Computed values

## gas-phase reaction Mo(cyclo[CH2CHCHCHCHCHCH])(CO)2 + C6H5OH → MoH(cyclo[CH2CHCHCHCHCHCH])(OC6H5)(CO)2, second reactant: a molecular model of a phenolic hydroxyl; surface modeled: an oxidised carbon mask, or a resist
transition-state theory with Eckart tunneling on ωB97M-V//ωB97X-D3(BJ) results
remark: not checked against measurements
log10(k_∞/k_coll) at 100 °C: -7.1
log10(k_∞/k_coll) at 200 °C: -7.1
log10(k_∞/k_coll) at 300 °C: -7.0
log10(k_∞/k_coll) at 400 °C: -6.9

## clean (001) surface of C54-type TiSi2, reaction MoO2Cl2 → MoO2Cl* + Cl* at a full inhibitor layer of pyridine (bound by pyridine → C5H4N* + H*; 3.8 per nm²), less one molecule per cell,, 10 Pa gas pressure, 1.57 nm² cell
transition-state theory on rev-vdW-DF2//r2SCAN+rVV10 results
remark: not checked against measurements; from a constrained structure, not a true saddle; the slab has a lower form; with estimated vibrations
base-10 logarithm of the reactive sticking coefficient, 400 °C: 0.0

## ligand-exchange pathway from WF6 + SiH2Cl2 to WClF5 + SiH2ClF in the gas phase
transition-state theory with Eckart tunneling on ωB97M-V//ωB97X-D3(BJ) results
remark: not checked against measurements
log10(k_∞/k_coll) at 100 °C: -22.2
log10(k_∞/k_coll) at 200 °C: -18.6
log10(k_∞/k_coll) at 300 °C: -16.3
log10(k_∞/k_coll) at 400 °C: -14.6

## clean TiN(100), reaction Ru(dmbd)(CO)3 → Ru(CO)3* + dmbd* (Ru(dmbd)(CO)3 = tricarbonyl(2,3-dimethylbutadiene)ruthenium) at a full inhibitor layer of pyridine (bound by pyridine → C5H4N* + ½ H2; 4.5 per nm²), 10 Pa gas pressure, 1.78 nm² cell
transition-state theory on rev-vdW-DF2//r2SCAN+rVV10 results
remark: not checked against measurements; from a constrained structure, not a true saddle; with estimated vibrations
base-10 logarithm of the reactive sticking coefficient, 250 °C: -64.1

## the gas-phase abstraction Pt(MeCp)(CH3)3 + CH3 → Pt(MeCp)(CH2)(CH3)2 + CH4
transition-state theory with Eckart tunneling on ωB97M-V//ωB97X-D3(BJ) results
remark: not checked against measurements
log10(k_∞/k_coll) at 100 °C: -10.2
log10(k_∞/k_coll) at 200 °C: -9.2
log10(k_∞/k_coll) at 300 °C: -8.5
log10(k_∞/k_coll) at 400 °C: -7.9

## the gas-phase reaction MoH2Cp2 + Si(OH)4 → MoH2(OSi(OH)3)Cp + CpH, second reactant: a molecular model of a silanol, in a model with no Si-H; surface modeled: silica
transition-state theory with Eckart tunneling on ωB97M-V//ωB97X-D3(BJ) results
remark: not checked against measurements; part of the path wasn't followed, so the barrier may be higher
log10(k_∞/k_coll) at 100 °C: -28.1
log10(k_∞/k_coll) at 200 °C: -23.6
log10(k_∞/k_coll) at 300 °C: -20.6
log10(k_∞/k_coll) at 400 °C: -18.5

## gas-phase protolysis WOCl4 + (CH3)3CNH2 → WO((CH3)3CNH)Cl3 + HCl
transition-state theory with Eckart tunneling on ωB97M-V//ωB97X-D3(BJ) results
remark: this method missed its lab check on rates
log10(k_∞/k_coll) at 100 °C: -9.4
log10(k_∞/k_coll) at 200 °C: -8.7
log10(k_∞/k_coll) at 300 °C: -8.2
log10(k_∞/k_coll) at 400 °C: -7.9

## methylated a-SiO2 (SiOCH model) with 2.8 Si-CH3 and 1.4 OH per nm², reaction O-H* + Ru(EtCp)(NC4H4) → O-Ru(EtCp)* + pyrrole (Ru(EtCp)(NC4H4) = (ethylcyclopentadienyl)(pyrrolyl)ruthenium) at a full inhibitor layer of acetic acid (bound by AcOH + OH* → C2H3O2* + H2O; 0.7 per nm²), 10 Pa gas pressure, 1.45 nm² cell
transition-state theory on ωB97M-V//r2SCAN+rVV10 results
remark: not checked against measurements; no saddle was found; one patch of a glass that a learned potential made; the products lie above the transition state; the slab may have a lower form; with estimated vibrations
base-10 logarithm of the reactive sticking coefficient, 250 °C: -14.8

## gas-phase oxidative addition CoCp(CO) + H2O → CoHCp(OH)(CO)
transition-state theory with Eckart tunneling on ωB97M-V//ωB97X-D3(BJ) results
remark: this method missed its lab check on rates; needs a change of spin, so may be far slower; may be far slower at low pressure
log10 P_rxn (per collision, singlet channel, T = 100 °C, high-pressure limit): -20.7
log10 P_rxn (per collision, singlet channel, T = 200 °C, high-pressure limit): -17.5
log10 P_rxn (per collision, singlet channel, T = 300 °C, high-pressure limit): -15.3
log10 P_rxn (per collision, singlet channel, T = 400 °C, high-pressure limit): -13.8

## the gas-phase insertion Al(CH3)2Cl + SiH2 → Al(SiH2Cl)(CH3)2
transition-state theory with Eckart tunneling on ωB97M-V//ωB97X-D3(BJ) results
remark: this method missed its lab check on rates; in ωB97M-V at 300 °C it's limited by collisions, so only an upper bound; overstated, as the saddle lies below the reactants; may be far slower at low pressure
log10(k_∞/k_coll) at 100 °C: 0.0
log10(k_∞/k_coll) at 200 °C: 0.0
log10(k_∞/k_coll) at 300 °C: 0.0
log10(k_∞/k_coll) at 400 °C: 0.0

## protonolysis reaction NbBr5(g) + HCOOH(g) → Nb(HCOO)Br4(g) + HBr(g)
transition-state theory with Eckart tunneling on ωB97M-V//ωB97X-D3(BJ) results
remark: this method missed its lab check on rates
log10(k_∞/k_coll) at 100 °C: -4.7
log10(k_∞/k_coll) at 200 °C: -4.7
log10(k_∞/k_coll) at 300 °C: -4.7
log10(k_∞/k_coll) at 400 °C: -4.7

## non-crystalline Al2O3 with 7.2 surface OH groups per square nanometer, reaction [C2H5O]* + Mo(NtBu)2(NMe2)2 → NMe2* + [C2H5O]Mo(NtBu)2(NMe2) (Mo(NtBu)2(NMe2)2 = bis(tert-butylimido)bis(dimethylamido)molybdenum) at a full inhibitor layer of ethanol (bound by EtOH + OH* → C2H5O* + H2O; 5.4 per nm²), 10 Pa gas pressure, 1.11 nm² cell
transition-state theory on r2SCAN+rVV10 results
remark: not checked against measurements; from a constrained structure, not a true saddle; one patch of a glass that a learned potential made; the constraint may raise the top; the products lie above the transition state; the slab has a lower form; with estimated vibrations
base-10 logarithm of the reactive sticking coefficient, 250 °C: -20.3

## amorphous Si2N2O (1.7 NH2/nm², 3.4 OH/nm², 3.4 NH/nm²), reaction N-H* + BCl3 → N-BCl2* + HCl, 10 Pa gas pressure, 1.18 nm² cell
transition-state theory on ωB97M-V//r2SCAN+rVV10 results
remark: r2SCAN+rVV10 missed its lab check on sticking probabilities; its edge-sharing tetrahedra may be unusually reactive; one patch of a glass that a learned potential made; the slab has a lower form; with estimated vibrations
base-10 logarithm of the reactive sticking coefficient, 250 °C: 0.0

## bimolecular gas-phase exchange reaction SiCl(CH3)3 + SiH3N(CH3)2 → Si(CH3)3(N(CH3)2) + SiH3Cl
transition-state theory with Eckart tunneling on ωB97M-V//ωB97X-D3(BJ) results
remark: not checked against measurements
log10(k_∞/k_coll) at 100 °C: -23.2
log10(k_∞/k_coll) at 200 °C: -19.8
log10(k_∞/k_coll) at 300 °C: -17.6
log10(k_∞/k_coll) at 400 °C: -16.0

## amorphous MoO3 with 4.1 OH per nm² (a model of molybdenum's native oxide), reaction O-H* + Hf(OiPr)4 → O-Hf(OiPr)3* + iPrOH (Hf(OiPr)4 = tetraisopropoxohafnium), 1.46 nm² cell, gas at 10 Pa
transition-state theory on HSE06-D3(BJ)//r2SCAN+rVV10 results
remark: r2SCAN+rVV10 missed its lab check on sticking probabilities; an upper limit; no saddle was found; one patch of a glass that a learned potential made; with estimated vibrations
base-10 logarithm of the reactive sticking coefficient, 250 °C: 0.0

## the gas-phase reaction MoO2Br2 + SiH(OSiH3)3 → MoO2(Si(OSiH3)3)Br + HBr, second reactant: a molecular model of a hydride; surface modeled: silica
transition-state theory with Eckart tunneling on ωB97M-V//ωB97X-D3(BJ) results
remark: not checked against measurements; another of the model's groups binds in the highest saddle, which may lie too low
log10(k_∞/k_coll) at 100 °C: -29.0
log10(k_∞/k_coll) at 200 °C: -24.3
log10(k_∞/k_coll) at 300 °C: -21.2
log10(k_∞/k_coll) at 400 °C: -19.0

## dimerized Si(100)-(2×1) surface saturated with one H atom per dimer atom, reaction Si-H* + Mo(NMe2)4 → Si-Mo(NMe2)3* + HNMe2 (Mo(NMe2)4 = tetrakis(dimethylamido)molybdenum), 10 Pa gas pressure, 1.18 nm² cell
transition-state theory on HSE06-D3(BJ)//r2SCAN+rVV10 results
remark: r2SCAN+rVV10 missed its lab check on sticking probabilities; a higher saddle may lie on the way
base-10 logarithm of the reactive sticking coefficient, 250 °C: -4.1

## gas-phase protolysis Ru(C2H5)Cp(CO)2 + HI → RuCpI(CO)2 + C2H6
transition-state theory with Eckart tunneling on ωB97M-V//ωB97X-D3(BJ) results
remark: this method missed its lab check on rates
log10(k_∞/k_coll) at 100 °C: -12.7
log10(k_∞/k_coll) at 200 °C: -11.0
log10(k_∞/k_coll) at 300 °C: -9.9
log10(k_∞/k_coll) at 400 °C: -9.1

## gas-phase reaction MoH2Cp2 + SiH3OH → MoH(OSiH3)Cp2 + H2, second reactant: a molecular model of a lone silanol, in its smallest model; surface modeled: silica
transition-state theory with Eckart tunneling on ωB97M-V//ωB97X-D3(BJ) results
remark: not checked against measurements
log10(k_∞/k_coll) at 100 °C: -30.3
log10(k_∞/k_coll) at 200 °C: -24.9
log10(k_∞/k_coll) at 300 °C: -21.4
log10(k_∞/k_coll) at 400 °C: -18.9

## gas-phase reaction HfI4 + Si(NH2)(OSiH3)3 → Hf(NH2)I3 + SiI(OSiH3)3, second reactant: a molecular model of an amino group on oxide; surface modeled: silicon oxynitride
transition-state theory with Eckart tunneling on ωB97M-V//ωB97X-D3(BJ) results
remark: not checked against measurements; the pair has a much lower bound form, so the molecule may stay on the site instead; another of the model's groups binds in the highest saddle, which may lie too low
log10(k_∞/k_coll) at 100 °C: -10.6
log10(k_∞/k_coll) at 200 °C: -10.1
log10(k_∞/k_coll) at 300 °C: -9.8
log10(k_∞/k_coll) at 400 °C: -9.5

## protonolysis reaction Zn(C2H5)2(g) + HCOOH(g) → Zn(C2H5)(HCOO)(g) + C2H6(g)
transition-state theory with Eckart tunneling on ωB97M-V//ωB97X-D3(BJ) results
remark: this method missed its lab check on rates
log10(k_∞/k_coll) at 100 °C: -5.4
log10(k_∞/k_coll) at 200 °C: -5.4
log10(k_∞/k_coll) at 300 °C: -5.5
log10(k_∞/k_coll) at 400 °C: -5.5

## the gas-phase silylation Ir(Me-amd)(CO)2 + SiH4 → Ir(SiH3)(CO)2 + HMe-amd, HMe-amd: N,N'-dimethylacetamidine, Me-amd: N,N'-dimethylacetamidinate
transition-state theory with Eckart tunneling on ωB97M-V//ωB97X-D3(BJ) results
remark: not checked against measurements
log10(k_∞/k_coll) at 100 °C: -13.9
log10(k_∞/k_coll) at 200 °C: -11.6
log10(k_∞/k_coll) at 300 °C: -10.3
log10(k_∞/k_coll) at 400 °C: -9.4

## gas-phase abstraction Ru(CH2CHCHCH2)(PhEt) + OH → Ru(cyclo[C(CH2CH2)CHCHCHCHCH])(CH2CHCHCH2) + H2O, PhEt: ethylbenzene
transition-state theory with Eckart tunneling on ωB97M-V//ωB97X-D3(BJ) results
remark: not checked against measurements; overstated, as the saddle lies below the reactants
log10(k_∞/k_coll) at 100 °C: -3.0
log10(k_∞/k_coll) at 200 °C: -3.3
log10(k_∞/k_coll) at 300 °C: -3.5
log10(k_∞/k_coll) at 400 °C: -3.6

## gas-phase abstraction Ru(cymene)(chd) + H → Ru(cyclo[C(CH(CH2)(CH3))CHCHC(CH3)CHCH])(chd) + H2, chd: 1,3-cyclohexadiene, cymene: p-cymene
transition-state theory with Eckart tunneling on ωB97M-V//ωB97X-D3(BJ) results
remark: not checked against measurements
log10(k_∞/k_coll) at 100 °C: -7.6
log10(k_∞/k_coll) at 200 °C: -6.5
log10(k_∞/k_coll) at 300 °C: -5.8
log10(k_∞/k_coll) at 400 °C: -5.3